First-principles data

MACE-MPA-0 (machine-learned potential) run on SnMgO2 in P2_1/m, ε_[010] = -1%, uniaxial finished: strain energy = 0.246 meV/atom, tension-positive uniaxial stress = -0.481 GPa
PBEsol run on HgZn3S4 in P3m1, +1% biaxial strain in the (10-10) plane finished: strain energy = 1.425 meV/atom, avg. in-plane stress (+ = tension) = 1.210 GPa
PBEsol run on VTa2N3 in P-6, ε_[1-100] = +0.8%, uniaxial finished: strain energy = 0.869 meV/atom, tension-positive uniaxial stress = 3.277 GPa
PET-OMat-S (machine-learned potential) run on Ni4SiGe3 in Pmn2_1, ε_[001] = +1%, uniaxial finished: strain energy = 0.394 meV/atom, tension-positive uniaxial stress = 0.967 GPa
SevenNet-0 (machine-learned potential) run on Bi4AsO4I in C2/m, -0.75% uniaxial strain along [001] finished: strain energy = 0.233 meV/atom, tension-positive uniaxial stress = -0.481 GPa
PET-OMAD-S (machine-learned potential) run on PdAu in R-3m, -0.5% biaxial strain in the (10-10) plane finished: strain energy = 0.468 meV/atom, avg. in-plane stress (+ = tension) = -0.978 GPa
MACE-MPA-0 (machine-learned potential) run on NiCoSi4 in I4_1/amd, ε_[110] = -0.8%, uniaxial finished: strain energy = 0.503 meV/atom, tension-positive uniaxial stress = -1.540 GPa
PET-OMAD-S (machine-learned potential) run on TiNbSr2O6 in P4/mmm, (100) biaxial strain, ε = +3% finished: strain energy = 24.91 meV/atom, avg. in-plane stress (+ = tension) = 10.08 GPa